ordered W0.5Mo0.5O3 in P21, uniaxial [010] strain of -1.5%
functional: DFT-PBEsol
first-shell W bond distance (max.): 2.160 Å
average strain perpendicular to the loading direction: -0.335 %

TaWN2 in Pmm2, +0.5% (010) biaxial strain
functional: DFT-PBEsol
first-shell W bond distance (max.): 2.207 Å
strain along the (010) plane normal: -0.288 %

ordered W0.25Mo0.75 in Pmma, uniaxial [001] strain of +1.2%
functional: DFT-PBEsol
first-shell W bond distance (max.): 2.741 Å
average strain perpendicular to the loading direction: -0.362 %

W2MoS5Se in Cm, uniaxial [010] strain of +1%
functional: PBE+D3(BJ)
first-shell W bond distance (max.): 2.532 Å
average strain perpendicular to the loading direction: -0.213 %

VWSi4 in C2/m, uniaxial [010] strain of +3%
functional: DFT (r2SCAN)
first-shell W bond distance (max.): 2.623 Å
average strain perpendicular to the loading direction: -0.811 %

NbWSi4 in P21/m, +1.2% (001) biaxial strain
functional: DFT-PBEsol
first-shell W bond distance (max.): 2.693 Å
strain along the (001) plane normal: -0.338 %

SnWO5 in Pmn21, uniaxial [001] strain of +1.6%
functional: DFT-PBE
first-shell W bond distance (max.): 2.111 Å
average strain perpendicular to the loading direction: -0.423 %

SnWSe4 in P2/m, at a pressure of 4 GPa
functional: rev-vdW-DF2
first-shell W bond distance (max.): 2.555 Å
volume strain εV: -7.946 %

WTiO4 in Imm2, +3.6% (001) biaxial strain
functional: DFT-PBEsol
first-shell W bond distance (max.): 2.071 Å
strain along the (001) plane normal: -7.251 %

ordered NbW0.5Mo0.5Se4 in Imm2, +1% (010) biaxial strain
functional: PBE+D3(BJ)
first-shell W bond distance (max.): 2.553 Å
strain along the (010) plane normal: -0.387 %

W3O5Se4 in Amm2
functional: rev-vdW-DF2
first-shell W bond distance (max.): 1.956 Å

ordered W0.75Mo0.25S0.5Te1.5 in Pm, uniaxial [100] strain of -2.4%
functional: r²SCAN+D3(BJ)
first-shell W bond distance (max.): 2.816 Å
average strain perpendicular to the loading direction: 0.836 %

ordered W0.75Mo0.25Se1.5Te0.5 in Pmm2
functional: PBE+D3(BJ)
first-shell W bond distance (max.): 2.712 Å

HfWO4 in Cmmm
functional: DFT (r2SCAN)
first-shell W bond distance (max.): 2.059 Å

ordered W0.5Mo0.5SSe in Pm, +3% (001) biaxial strain
functional: r²SCAN+D3(BJ)
first-shell W bond distance (max.): 2.546 Å
strain along the (001) plane normal: -1.607 %

HfWTi2Si4 in Pm, +1% (010) biaxial strain
functional: DFT (r2SCAN)
first-shell W bond distance (max.): 2.718 Å
strain along the (010) plane normal: -0.965 %